C6NbTa4V (P3m1) by PET-MAD-S 1.6 (machine-learned potential) → ΔEf -0.7 eV/atom
GaBP2 (P3m1) by TASK → electron band mass 0.30 mₑ
Mg3ZnS3Te (Pm) by r2SCAN+rVV10 → hole eff. mass (directional harmonic avg.) 0.409 mₑ
Cs3H4K (Cmmm) by DFT-PBEsol → volume 29 Å³/atom
Cl6In2Pb (R3) by DFT (r2SCAN) → calculated Eg 3.1 eV
AsO8PSrZr (Cm) by DFT (r2SCAN) → average distance between P and its 4 nearest neighbours 1.541 Å
C2Nb4SSeTe2 (Cm) by r2SCAN+D3(BJ) → lowest ω_opt(Γ) (< 0 if imaginary) 95.08 cm^-1
In4N3Te (Pm-3m) by hybrid DFT (HSE06) (remark: doubtful: it includes the strain energy of another functional's geometry) → mixing enthalpy with respect to Fm-3m InTe and Fm-3m InN 866.9 meV/atom
O8Si3Sn (Cmmm) by DFT-PBEsol → lowest ω_opt(Γ) (< 0 if imaginary) 175.6 cm^-1, isotropic average of the lattice thermal conductivity tensor at room temperature 23.06 W/m-K, orientation-averaged phonon thermal conductivity at room temperature for isotopically pure material 23.70 W/m-K
Cu3Mo3Ru2 (Amm2) by PET-MAD-S 1.6 (machine-learned potential) → ΔEf 0.3 eV/atom
PSeYZr (R3m) by DFT (r2SCAN) (remark: doubtful) → resistivity ρ at 300 K 62 micro-ohm cm
CoDySi3 (I4mm), constrained to the DyIrSi3 lattice by HSE12s → electronic density of states near the Fermi level (within about 0.2 eV) 0.251 states/eV per atom, near-EF spin polarization -9.81 %, maximum site-projected spin moment 5.087 μ_B